## Si atom jump along Si(0)–Si(2+)–O (entry 4, d(Si–Si) = 2.37 Å, θ(Si–O–Si) = 126°) in Si(001)/SiO2 interface model A at a strain of +2.0%
PET-MAD (a learned potential) results
formation energy relative to the atom in crystalline Si: 3.30 eV
migration barrier: 0.522 eV

## Pb hopping along Si⁰-Si²⁺-O at a Si(110)/SiO2 interface, model C (entry 49: Si-Si 2.38 Å, Si-O-Si 141°) at +3.2% strain
PET-MAD (a learned potential) results
formation energy relative to the atom in crystalline Si: 3.59 eV
energy change in the hop: -2.38 eV

## As hopping along Si⁰-Si²⁺-O at a rough Si(001)/SiO2 interface (entry 4: Si-Si 2.37 Å, Si-O-Si 128°) at -1.2% strain
PET-MAD (a learned potential) results
formation energy relative to the atom in crystalline Si: 3.35 eV
energy change in the hop: -0.0436 eV

## interfacial Al migration in Si(111)/SiO2 (model A, path O-Si⁴⁺-O, site 6, Si-O-Si angles 130°, 120°)
PET-MAD (a learned potential) results
formation energy relative to the atom in crystalline Si: 1.56 eV
energy change in the hop: 0.366 eV